First-principles data

When 197Au Mössbauer spectroscopy of triclinic BaAg2AuBr8 (P-1, no. 2) is calculated with r²SCAN+rVV10, the ΔEQ(Au) is 0.76 mm/s, the principal EFG component Vzz at the Au site is 6.70 ×10²¹ V/m² and the gold electric field gradient (EFG) asymmetry parameter is 0.68.
We ran r²SCAN+rVV10 on rhombohedral Ni(ClO4)2 (R-3, no. 148) (absolute temperature 300 K) and found that its frequency at which the normalised accumulated lattice thermal conductivity reaches 50% is 63 cm^-1.
We ran r2SCAN on 193Ir Mössbauer spectroscopy of orthorhombic SrIrO3 (Cmcm, no. 63) and found that its ΔEQ(Ir) is 0.93 mm/s, its principal EFG component Vzz at the Ir site is 5.62 ×10²¹ V/m² and its iridium electric field gradient (EFG) asymmetry parameter is 0.68.
We ran r2SCAN on tetragonal Sr4Ag (I4/m, no. 87) and found that its current spin polarization is -4 %.
We ran r²SCAN with HSE06 band edges on interstitial Zn in ZnGa2O4 (Imma) (in the growth that favours it most) (remark: further charges may be stable) and found that its formation energy with the Fermi level at midgap is 1.30 eV.
We ran r²SCAN with spin–orbit coupling on rhombohedral Zr3MoCo8 (R3m, no. 160) and found that its MCA constant is 0.024 MJ/m³ and its magnetic anisotropy energy (MAE) is 0.0028 meV per magnetic atom.
We ran r2SCAN on 197Au Mössbauer spectroscopy of monoclinic CaAuSi (C2/m, no. 12) and found that its ΔEQ(Au) is 2.48 mm/s, its principal EFG component Vzz at the Au site is 23.2 ×10²¹ V/m² and its gold electric field gradient (EFG) asymmetry parameter is 0.21.
We ran HSE06 with spin–orbit coupling on p-type conduction in monoclinic Ba2Ni3O8 (C2/m, no. 12) and found that its absolute Seebeck coefficient S(T = 600 K) at doping level N = 1e+18 cm⁻³ is 774 μV K⁻¹, its absolute Seebeck coefficient S(T = 600 K) at doping level N = 1e+19 cm⁻³ is 575 μV K⁻¹, its absolute Seebeck coefficient S(T = 600 K) at doping level N = 1e+20 cm⁻³ is 377 μV K⁻¹ and its absolute Seebeck coefficient S(T = 600 K) at doping level N = 1e+21 cm⁻³ is 181 μV K⁻¹.
When monoclinic Bi5Ge2O12 (C2/m, no. 12) is calculated with r2SCAN, the occupation n_6s per Bi atom is 1.7, the mean energy of the filled bismuth 6s states measured from the valence band edge is -8.65 eV, the occupation n_6p per Bi atom is 1.3, the mean energy of the filled bismuth 6p states measured from the valence band edge is -4.31 eV, the occupation n_4s per Ge atom is 0.6 and the mean energy of the filled germanium 4s states measured from the valence band edge is -8.28 eV.
We ran r2SCAN on monoclinic Pd2Pt3B2 (C2/m, no. 12) and found that its boron electric field gradient (EFG) asymmetry parameter is 0.25.
We ran r²SCAN with spin–orbit coupling on conduction-band electrons in gamma-In2Se3 (P61, no. 169) and found that its maximum power factor divided by relaxation time at 300 K is 1.6 ×10¹⁰ W/(m K² s) and its maximum power factor divided by relaxation time at 900 K is 12 ×10¹⁰ W/(m K² s).
We ran r2SCAN on orthorhombic LaIr (Cmcm, no. 63) and found that its principal EFG component Vzz at the Ir site is 18.7 ×10²¹ V/m² and its iridium electric field gradient (EFG) asymmetry parameter is 0.17.
When S-Se-Sb glass (24.2 at.% Se and 22 at.% Sb, balance S) is calculated with r²SCAN+D3 (remark: a learned potential made the glass; the network and its density may be an artifact of the potential), the formation energy is -0.054 eV/atom.
When monoclinic CeHg2I8 (C2/m, no. 12) is calculated with r²SCAN+rVV10, the principal EFG component Vzz at the Hg site is -20.4 ×10²¹ V/m², the mercury electric field gradient (EFG) asymmetry parameter is 0.06, the absolute value of eQV_zz/h at the mercury nucleus is 191 MHz and the highest nuclear quadrupole resonance frequency of mercury is 95.4 MHz.
We ran r²SCAN+rVV10 with HSE06 band edges on a niobium dopant on a titanium site (Nb_Ti) in monoclinic Ba2TiS4 (P21/m, no. 11) (remark: further charges may be stable) and found that its acceptor ionization energy (−/0) is 3.06 eV and its (−/0) level's depth below the conduction band minimum is 0.24 eV.
When an interstitial hydrogen atom (H_i) in monoclinic Cu2HgSiTe2S2 (C2, no. 5) is calculated with HSE06, the (−/+) level relative to the valence band maximum is 0.88 eV and the (−/+) level's depth below the conduction band minimum is 0.13 eV.